- GaP (P63mc), slip by 1/3[-1-123] on (11-22), between atomic planes 1.23 Å apart: r²SCAN (remark: not checked against measurements) unstable stacking energy, atoms relaxed laterally as well as along the fault normal 1988 mJ/m², position of the unstable stacking fault as a fraction of the slip vector (normal and lateral relaxation) 0.75
- InGaZnO4 (P2/m), Sn on In's site next to a vacancy of Ga, Ga and Zn ordered in rows, charge -1, spin 1/2, on the In site with 6 O at a mean 2.19 Å, about C1 symmetry, nucleus: Zn with 4 O at 1.95 to 2.01 Å, 1.98 Å from the atom with the most spin: HSE (remark: the sign means little, as η is near 1) eQV_zz/h (⁶⁷Zn) -11.2 MHz, EFG asymmetry parameter η 0.98
- reaction Me-amd* → CH3CNCH3* + CH3N* on Si-terminated IrSi(011) (axes b < a < c), Me-amd: N,N'-dimethylacetamidinate: RPBE//rev-vdW-DF2 E<sub>TS</sub> − E<sub>IS</sub>, with the adsorbed reactant as initial state 1.33 eV
- a free-standing (111) film of 5 cation layers cut from non-polar orthorhombic (Pbcn) HfO2, indexed on a 4.9 × 5.7 × 5.2 Å cell, with 2 H2O taken up on each face per 48 Å² cell: PBEsol on r²SCAN+rVV10 geometries (remark: not checked against measurements) energy measured from the monoclinic (P21/c) bulk and a reservoir of free H<sub>2</sub>O at 0 K 179.0 meV per cation, polymorph energy of the bulk from which the slab was cut, measured from the monoclinic (P21/c) bulk 133.1 meV per cation
- H transfer from HCOOH* to Me-amd* to form HMe-amd* and HCOO* on Ru(10-15), HMe-amd: N,N'-dimethylacetamidine, Me-amd: N,N'-dimethylacetamidinate: harmonic transition-state theory on r²SCAN+rVV10//rev-vdW-DF2 (remark: the same calculation in rev-vdW-DF2 missed its lab check on barriers) log10 of the forward rate constant in site⁻¹ s⁻¹ at 200 °C and unit coverages 5.0, log10 of the forward rate constant in site⁻¹ s⁻¹ at 300 °C and unit coverages 6.4, log10 of the forward rate constant in site⁻¹ s⁻¹ at 400 °C and unit coverages 7.4, log10 of the backward rate constant in site⁻¹ s⁻¹ at 300 °C and unit coverages 0.7
- gas-phase reaction RuCpEt(CO)2 + SiH4 → RuCpH(CO)2 + SiH3Et: ωB97M-V (remark: not checked against measurements; the program warned about an electronic state; oxidative addition wasn't searched) Δ‡H (one step, 298 K, from separated reactants) 300.0 kJ/mol, G<sub>TS</sub> − ΣG(separated reactants) at 298 K and 1 bar, one step 344 kJ/mol, G<sub>TS</sub> − ΣG(separated reactants) at 500 K and 1 bar, one step 375 kJ/mol, G<sub>TS</sub> − ΣG(separated reactants) at 700 K and 1 bar, one step 406 kJ/mol, ΔS^‡ of the elementary step at 298 K and 1 bar, vs. separated reactants -149 J/(mol K)
- chain-C6(ad) → CCCC(ad) + C2(ad) on the Al termination of Al<sub>3</sub>Ti(110), chain-C6: a chain of bare carbon atoms: harmonic transition-state theory on rev-vdW-DF2 (remark: this method missed its lab check on barriers) log10 k<sub>fwd</sub> (s⁻¹) at 200 °C 2.6, log10 k<sub>fwd</sub> (s⁻¹) at 300 °C 4.4, log10 k<sub>fwd</sub> (s⁻¹) at 400 °C 5.6, log10 of the backward rate constant in site⁻¹ s⁻¹ at 300 °C and unit coverages 7.1
- gallium arsenide (F-43m), Zn interstitial at the As-core 90° Shockley partial dislocation, Burgers vector 1/6⟨112⟩, line along ⟨110⟩, glide plane (111), core structure: glide set, with the double-period reconstruction, one defect per 16.0 Å of line: HSE06 on r²SCAN geometries (remark: the same calculation in r2SCAN missed its lab check in Si; the core shifts or is rebuilt, so it depends on the defects' spacing) dislocation binding energy of the defect with charge 0, positive if attractive 1.61 eV
- the gas-phase protolysis Al(CH3)2Cl + CH3OH → Al(CH3O)(CH3)2 + HCl: ωB97X-D3(BJ) reaction entropy ΔS<sub>r</sub> (298 K, 1 bar) -15.6 J/(mol K), vibrational zero-point term in Δ<sub>r</sub>H -10.1 kJ/mol
- NiSi (Pnma), MnP-type structure, axes b < a < c, in biaxial tension in (010), equal strains in the plane, free along its normal: r²SCAN energy relative to the unstrained crystal at 4% in-plane biaxial strain 12.4 meV atom⁻¹, energy relative to the unstrained crystal at 6% in-plane biaxial strain 24.1 meV atom⁻¹, energy relative to the unstrained crystal at 8% in-plane biaxial strain 41.1 meV atom⁻¹, energy relative to the unstrained crystal at 10% in-plane biaxial strain 65.4 meV atom⁻¹, energy relative to the unstrained crystal at 12% in-plane biaxial strain 100.0 meV atom⁻¹, energy relative to the unstrained crystal at 14% in-plane biaxial strain 144.4 meV atom⁻¹
- clean Cu(111) surface, reaction AlH3(NMe3) → AlH2(NMe3)* + H* (AlH3(NMe3) = trihydrido(trimethylamine)aluminium), A = 0.88 nm², P = 10 Pa: transition-state theory on rev-vdW-DF2//r²SCAN+rVV10 (remark: this method missed its lab check on sticking probabilities; no saddle was found) base-10 logarithm of the reactive sticking coefficient, 250 °C 0.0
- dissociative electron attachment to gas-phase InH<sub>3</sub>(AsH<sub>3</sub>) yielding InH<sub>2</sub>(AsH<sub>3</sub>)⁻ + H: ωB97M-V//ωB97X-D3(BJ) (remark: not checked against measurements) thermodynamic threshold energy at 0 K 1.79 eV
- Y<sub>2</sub>Ni<sub>2</sub>Ga (Immm), r2SCAN-optimized geometry with lattice parameters a < b < c: r²SCAN + Boltzmann transport with a constant mean free path (remark: this method missed its lab check; a component's sign depends on the scattering that is assumed; so anisotropic that a polycrystal's value can lie far from the mean) weak-field ordinary Hall coefficient at 295 K with the magnetic field along the a axis 0.188 ×10⁻¹⁰ m³/C, normal Hall coefficient at 295 K (low field along b, negative for n-type conduction) 3.47 ×10⁻¹⁰ m³/C, low-field ordinary R<sub>H</sub> (295 K, H ∥ c) 4.66 ×10⁻¹⁰ m³/C, directional mean of the ordinary Hall coefficient for ω<sub>cτ</sub> ≪ 1 at 295 K (R<sub>H</sub> < 0 for electrons) 2.77 ×10⁻¹⁰ m³/C
- MoO(CH<sub>2</sub>CHCHCH<sub>2</sub>)/Mo(110) adsorption system: optB88-vdW//rev-vdW-DF2 (remark: the same calculation in rev-vdW-DF2 missed its lab check; close to its periodic image, so may depend on the cell's size) formation energy ΔE<sub>f</sub> with respect to solid molybdenum and gaseous CH<sub>4</sub>, H<sub>2</sub>O and H<sub>2</sub> 1.14 eV
- Ir(CH<sub>2</sub>CHCH<sub>2</sub>)<sub>2</sub>(CH<sub>2</sub>CHCH)/Ir(111) adsorption system: rev-vdW-DF2 minimum Ir(ads)-Ir(surf) bond distance 2.58 angstrom, nearest-neighbour C_ads–Ir_surf distance 2.07 angstrom, r<sub>max</sub>(Ir–C), adsorbate-internal bonds 2.20 angstrom, longest C–C bond in the adsorbed species 1.49 angstrom
- gas-phase dissociative electron attachment e⁻ + TiCpF3 → TiCpF2 + F⁻: ωB97M-V//ωB97X-D3(BJ) (remark: not checked against measurements) thermodynamic threshold energy at 0 K 1.83 eV
- clean W(110) surface, reaction [C4H9N]H* + HfCl4 → [C4H9N]HfCl3* + HCl at a full inhibitor layer of butylamine (bound by BuNH2 → C4H10N* + ½ H2; 6.1 per nm²), A = 1.48 nm², P = 10 Pa: transition-state theory on r²SCAN+rVV10 (remark: not checked against measurements; from a constrained structure, not a true saddle; the final products' energy is unknown; with estimated vibrations) log10 of the net rate per site in s⁻¹ at 150 °C, for this reaction in the absence of competing ones -48.3, log10 of the net rate per site in s⁻¹ at 250 °C, for this reaction in the absence of competing ones -39.2, log10 of the net rate per site in s⁻¹ at 350 °C, for this reaction in the absence of competing ones -33.1
- the gas-phase dissociative ionization e⁻ + SnMe3(OH) → SnMe2(OH) + CH3⁺ + 2 e⁻: CCSD(T)//ωB97X-D3(BJ) (remark: not checked against measurements) thermodynamic threshold energy at 0 K 12.77 eV
- R3m-phase InGaZnO<sub>4</sub> doped on the Zn site at Ta/(Ta + Zn) = 25 at.% (3.1×10²¹ Ta atoms/cm³), layered Ga/Zn ordering, periodically repeated neutral impurities of C<sub>s</sub> symmetry, r2SCAN lattice of the pure host crystal, spin-orbit coupling not included: r²SCAN (remark: not checked against measurements; another form is close in energy, and other methods may prefer it; the valence band edge is ill-defined) shift of the lowest majority-spin VBM-derived level upon doping -1.218 eV, spectral weight carried by the lowest level split from the top of the valence band, for majority spin 11 %, doping-induced energy shift of the second-lowest VBM sublevel, majority spin -1.130 eV, majority-spin spectral weight carried by the second-lowest level arising from the splitting of the valence band maximum (VBM) 10 %, shift on doping of the third-lowest level into which the valence band edge splits (majority spin) -0.508 eV, spectral weight of the third-lowest level into which the valence band edge splits (majority spin) 26 %
- zinc-blende GeSi (F-43m), B substituting for Ge, ordered model, q = -1, n<sub>def</sub> = 1×10²⁰ cm⁻³, without phonon-carrier scattering: HSE06 (partly with r²SCAN force constants) + T-matrix and Boltzmann transport (remark: the same calculation in r2SCAN missed its lab check on dopants that give free carriers; the real, disordered material conducts heat much less well) k<sub>L</sub> (T = 300 K, boundary scattering length 20 nm) 8.22 W/m-K, k<sub>L</sub> (T = 300 K, boundary scattering length 100 nm) 18.6 W/m-K, k<sub>L</sub> (T = 300 K, boundary scattering length 1000 nm) 41.7 W/m-K
- α-cristobalite SiO2(101) with 4.9 single silanols per nm², reaction O-Zr(C5H5)(NMe2)2* + NH3 → O-Zr(C5H5)(NH2)(NMe2)* + HNMe2 (co-reactant's ligand exchange; following O-H* + ZrCp(NMe2)3 → O-Zr(C5H5)(NMe2)2* + HNMe2; the grafted Zr is bonded to one O of the surface), 1.63 nm² cell: transition-state theory on HSE06-D3(BJ)//r²SCAN+rVV10 (remark: r2SCAN+rVV10 missed its lab check on barriers; a barrierless path may exist; a higher saddle may lie on the way; a lower path may exist; other bonds change too; the products lie above the transition state) log10 of the number of barrier crossings per second per free site from the gas at 1 Torr, 100 °C 0.4, log10 of the number of barrier crossings per second per free site from the gas at 1 Torr, 200 °C 0.5, log10 of the number of barrier crossings per second per free site from the gas at 1 Torr, 300 °C 0.6, log10 of the number of barrier crossings per second per free site from the gas at 1 Torr, 400 °C 0.7
- clean (10-10) surface of GaN, reaction SiH4(g) → SiH3* + H* (dissociative adsorption; SiH3 goes to the N atom and H to the Ga atom) at two bonded surface atoms (bare Ga and bare N), A = 1.32 nm² per surface cell: transition-state theory on rev-vdW-DF2//r²SCAN+rVV10 (remark: r2SCAN+rVV10 missed its lab check on barriers) log10 of the number of barrier crossings per second per free site from the gas at 1 Torr, 700 °C 3.0, log10 of the number of barrier crossings per second per free site from the gas at 1 Torr, 900 °C 3.0, log10 of the number of barrier crossings per second per free site from the gas at 1 Torr, 1100 °C 3.0, log₁₀ of the first-order rate constant for reaction from the adsorbed state, in s⁻¹, at 700 °C 10.5, log₁₀ of the first-order rate constant for reaction from the adsorbed state, in s⁻¹, at 900 °C 10.7, log₁₀ of the first-order rate constant for reaction from the adsorbed state, in s⁻¹, at 1100 °C 10.8
- clean Rh(111) surface, surface Rh atom (bonded to H and 9 Rh; level with the adsorbate-free surface's top heavy atom; one of 2 alike) beside reacted BuSH (split into C4H9S (on Rh) and H (on Rh)), 1.01 nm⁻² coverage: r²SCAN+rVV10 (remark: other products may be lower) d_Rh-H 1.84 angstrom, shortest Rh–Rh bond length 2.62 angstrom, maximum bond distance r<sub>max</sub>(Rh–Rh) 2.75 angstrom
- encounter complex for gas-phase conversion of RuF5 and SiH2Cl2 into RuHF4 and SiHCl2F by ligand exchange, spin quartet: ωB97X-D3(BJ) Ru-F bond length (bond that breaks during the reaction) 1.86 angstrom, MBO(Ru–F) for the bond broken during the reaction 0.76, Si-H bond length (bond that breaks during the reaction) 1.46 angstrom, MBO(Si–H) for the bond broken during the reaction 0.96, Ru–H distance (bond formed in the reaction) 3.56 angstrom, Mayer bond order of the Ru–H bond formed in the reaction 0.00